A Ga atom (bonded to 5 O at 1.86 to 2.07 Å) in amorphous InGaZnO4 with a low mass density of 5.53 g cm⁻³ (defect-free, melt-quenched sample 5) was studied in HSE06 on r²SCAN geometries (remark: such values missed their lab check; a learned potential made the glass), where its nuclear quadrupole coupling constant C_Q of ⁷¹Ga equals -20.1 MHz.